DFT results

## ScNiAl2 in Cmcm
r²SCAN results
plasma energy ħω_p: 4.1 eV
RMS Fermi speed: 0.50 ×10⁶ m/s
ħω_ln: 23 meV
α²F(ω)/ω-weighted RMS phonon energy: 27 meV
Eliashberg function moment 2∫ω α²F(ω) dω: 180 meV²
phonon energy at 50% of the integrated e-ph coupling strength λ: 24 meV

## orthorhombic CaGe in Cmcm, No. 63
r²SCAN results
plasma energy ħω_p: 3.0 eV
RMS Fermi speed: 0.51 ×10⁶ m/s
spin-summed Fermi-level DOS: 0.32 per eV per atom
λ_e-ph: 0.27
transport EPC parameter: 0.28
phonon energy at 50% of the integrated transport EPC strength λ_tr: 19 meV

## NiCu3 in Pmmm
r²SCAN results
plasma energy ħω_p: 6.1 eV
RMS Fermi speed: 0.59 ×10⁶ m/s
ħω_ln: 19 meV
α²F(ω)/ω-weighted RMS phonon energy: 22 meV
Eliashberg function moment 2∫ω α²F(ω) dω: 48 meV²
phonon energy at 50% of the integrated e-ph coupling strength λ: 21 meV

## hexagonal HoAgPb in P6_3mc, No. 186
r²SCAN results
plasma frequency along the a axis: 2.2 eV
c-axis plasma frequency: 1.4 eV

## hexagonal LaIr3B2 in P6/mmm, No. 191
PBEsol+SOC results
plasma energy ħω_p: 4.0 eV
RMS Fermi speed: 0.47 ×10⁶ m/s
ħω_ln: 11 meV
α²F(ω)/ω-weighted RMS phonon energy: 23 meV
Eliashberg function moment 2∫ω α²F(ω) dω: 360 meV²
phonon energy at 50% of the integrated e-ph coupling strength λ: 8.9 meV

## NiPdP in P-62m
r²SCAN results
plasma frequency along the a axis: 4.0 eV
c-axis plasma frequency: 4.0 eV

## Hf2Nb2Zn in I4/mmm
PBEsol+SOC results
plasma frequency along the a axis: 5.8 eV
c-axis plasma frequency: 3.2 eV

## orthorhombic Ca2LaRh in Cmcm, No. 63
r²SCAN results
plasma energy ħω_p: 1.7 eV
RMS Fermi speed: 0.30 ×10⁶ m/s
ħω_ln: 9.3 meV
α²F(ω)/ω-weighted RMS phonon energy: 12 meV
Eliashberg function moment 2∫ω α²F(ω) dω: 19 meV²
phonon energy at 50% of the integrated e-ph coupling strength λ: 8.6 meV

## rhombohedral ScZrN2 in R-3m, No. 166
r²SCAN results
plasma frequency along the a axis: 6.7 eV
c-axis plasma frequency: 6.3 eV

## orthorhombic Tb3Cu4Si4 in Immm, No. 71
r²SCAN results
plasma energy ħω_p: 3.2 eV
RMS Fermi speed: 0.57 ×10⁶ m/s
spin-summed Fermi-level DOS: 0.20 per eV per atom
λ_e-ph: 0.17
transport EPC parameter: 0.19
phonon energy at 50% of the integrated transport EPC strength λ_tr: 16 meV

## BaNb7O9 in P4/mmm
r²SCAN results
plasma frequency along the a axis: 3.5 eV
c-axis plasma frequency: 1.5 eV

## antiperovskite Co3InN
GGA-PBEsol results
plasma frequency of the majority-spin carriers: 2.6 eV
majority-spin DOS at E_F: 0.25 per eV per atom
λ_ep for majority-spin carriers: 0.35
spin-resolved λ_tr for the majority channel: 0.33
plasma frequency of the minority-spin carriers: 2.2 eV
Fermi-level DOS of minority-spin electrons: 0.36 per eV per atom

## La5PtSe4 in I4/mmm
r²SCAN results
plasma energy ħω_p: 3.0 eV
RMS Fermi speed: 0.42 ×10⁶ m/s
spin-summed Fermi-level DOS: 0.56 per eV per atom
λ_e-ph: 0.49
transport EPC parameter: 0.51
phonon energy at 50% of the integrated transport EPC strength λ_tr: 8.9 meV

## ErPdIn in P-62m
r²SCAN results
plasma energy ħω_p: 3.9 eV
RMS Fermi speed: 0.39 ×10⁶ m/s
spin-summed Fermi-level DOS: 0.81 per eV per atom
λ_e-ph: 0.69
transport EPC parameter: 0.70
phonon energy at 50% of the integrated transport EPC strength λ_tr: 10 meV

## orthorhombic YNi4Al in Cmmm, No. 65
r²SCAN results
plasma energy ħω_p: 4.0 eV
RMS Fermi speed: 0.41 ×10⁶ m/s
ħω_ln: 19 meV
α²F(ω)/ω-weighted RMS phonon energy: 22 meV
Eliashberg function moment 2∫ω α²F(ω) dω: 86 meV²
phonon energy at 50% of the integrated e-ph coupling strength λ: 18 meV

## ZrTi2Ga4 in I4/mmm
r²SCAN results
plasma energy ħω_p: 3.9 eV
RMS Fermi speed: 0.40 ×10⁶ m/s
spin-summed Fermi-level DOS: 0.60 per eV per atom
λ_e-ph: 0.44
transport EPC parameter: 0.48
phonon energy at 50% of the integrated transport EPC strength λ_tr: 13 meV

## orthorhombic Y2Ir2Cu in Immm, No. 71
PBEsol+SOC results
plasma energy ħω_p: 3.5 eV
RMS Fermi speed: 0.35 ×10⁶ m/s
ħω_ln: 12 meV
α²F(ω)/ω-weighted RMS phonon energy: 13 meV
Eliashberg function moment 2∫ω α²F(ω) dω: 93 meV²
phonon energy at 50% of the integrated e-ph coupling strength λ: 12 meV

## monoclinic Pt3Si in C2/m, No. 12
r²SCAN results
plasma energy ħω_p: 2.3 eV
RMS Fermi speed: 0.45 ×10⁶ m/s
ħω_ln: 11 meV
α²F(ω)/ω-weighted RMS phonon energy: 16 meV
Eliashberg function moment 2∫ω α²F(ω) dω: 31 meV²
phonon energy at 50% of the integrated e-ph coupling strength λ: 11 meV

## tetragonal Mg3Pt2Au in P4/mmm, No. 123
PBEsol+SOC results
plasma energy ħω_p: 6.2 eV
RMS Fermi speed: 0.98 ×10⁶ m/s
spin-summed Fermi-level DOS: 0.24 per eV per atom
λ_e-ph: 0.20
transport EPC parameter: 0.21
phonon energy at 50% of the integrated transport EPC strength λ_tr: 8.3 meV

## ScNiGa2 in Cmcm
r²SCAN results
plasma energy ħω_p: 4.1 eV
RMS Fermi speed: 0.51 ×10⁶ m/s
ħω_ln: 18 meV
α²F(ω)/ω-weighted RMS phonon energy: 21 meV
Eliashberg function moment 2∫ω α²F(ω) dω: 120 meV²
phonon energy at 50% of the integrated e-ph coupling strength λ: 18 meV

## Pd5HgAs in P4/mmm
PBEsol+SOC results
plasma frequency along the a axis: 4.9 eV
c-axis plasma frequency: 5.2 eV

## orthorhombic SrNiIn4 in Cmcm, No. 63
r²SCAN results
plasma energy ħω_p: 4.9 eV
RMS Fermi speed: 0.77 ×10⁶ m/s
ħω_ln: 9.9 meV
α²F(ω)/ω-weighted RMS phonon energy: 12 meV
Eliashberg function moment 2∫ω α²F(ω) dω: 49 meV²
phonon energy at 50% of the integrated e-ph coupling strength λ: 10 meV

## orthorhombic ordered Hf0.25Ti0.75N in Cmmm, No. 65
r²SCAN results
plasma energy ħω_p: 7.0 eV
RMS Fermi speed: 0.68 ×10⁶ m/s
spin-summed Fermi-level DOS: 0.41 per eV per atom
λ_e-ph: 0.82
transport EPC parameter: 1.07
phonon energy at 50% of the integrated transport EPC strength λ_tr: 26 meV

## tetragonal RhCu8 in I4/mmm, No. 139
r²SCAN results
plasma frequency along the a axis: 6.0 eV
c-axis plasma frequency: 5.7 eV

## orthorhombic CaGa in Cmcm, No. 63
r²SCAN results
plasma frequency along the a axis: 6.2 eV
ω_p (E ∥ b): 2.4 eV
c-axis plasma frequency: 2.9 eV

## cubic Ta2MoRh in Fm-3m, No. 225
r²SCAN results
plasma energy ħω_p: 5.3 eV
RMS Fermi speed: 0.46 ×10⁶ m/s
spin-summed Fermi-level DOS: 0.82 per eV per atom
λ_e-ph: 0.76
transport EPC parameter: 0.78
phonon energy at 50% of the integrated transport EPC strength λ_tr: 14 meV

## hexagonal LaAu2 in P6/mmm, No. 191
r²SCAN results
plasma energy ħω_p: 5.0 eV
RMS Fermi speed: 0.58 ×10⁶ m/s
ħω_ln: 5.7 meV
α²F(ω)/ω-weighted RMS phonon energy: 7.9 meV
Eliashberg function moment 2∫ω α²F(ω) dω: 40 meV²
phonon energy at 50% of the integrated e-ph coupling strength λ: 5.6 meV

## monoclinic Co2Al9 in P2_1/c, No. 14
r²SCAN results
plasma energy ħω_p: 3.2 eV
RMS Fermi speed: 0.48 ×10⁶ m/s
ħω_ln: 26 meV
α²F(ω)/ω-weighted RMS phonon energy: 30 meV
Eliashberg function moment 2∫ω α²F(ω) dω: 250 meV²
phonon energy at 50% of the integrated e-ph coupling strength λ: 28 meV

## tetragonal LaRuSi in P4/nmm, No. 129
r²SCAN results
plasma energy ħω_p: 3.5 eV
RMS Fermi speed: 0.37 ×10⁶ m/s
ħω_ln: 12 meV
α²F(ω)/ω-weighted RMS phonon energy: 19 meV
Eliashberg function moment 2∫ω α²F(ω) dω: 180 meV²
phonon energy at 50% of the integrated e-ph coupling strength λ: 12 meV

## cubic Rh2FeGa in Fm-3m, No. 225
GGA-PBEsol results
plasma frequency of the majority-spin carriers: 4.0 eV
majority-spin DOS at E_F: 0.083 per eV per atom
λ_ep for majority-spin carriers: 0.10
spin-resolved λ_tr for the majority channel: 0.10
plasma frequency of the minority-spin carriers: 1.9 eV
Fermi-level DOS of minority-spin electrons: 1.30 per eV per atom

## tetragonal LuAu4 in I4/m, No. 87
r²SCAN results
plasma energy ħω_p: 5.3 eV
RMS Fermi speed: 0.86 ×10⁶ m/s
ħω_ln: 8.6 meV
α²F(ω)/ω-weighted RMS phonon energy: 10 meV
Eliashberg function moment 2∫ω α²F(ω) dω: 26 meV²
phonon energy at 50% of the integrated e-ph coupling strength λ: 8.5 meV

## Ca4PtZn3 in Pmm2
r²SCAN results
plasma energy ħω_p: 4.0 eV
RMS Fermi speed: 0.47 ×10⁶ m/s
spin-summed Fermi-level DOS: 0.69 per eV per atom
λ_e-ph: 0.40
transport EPC parameter: 0.41
phonon energy at 50% of the integrated transport EPC strength λ_tr: 12 meV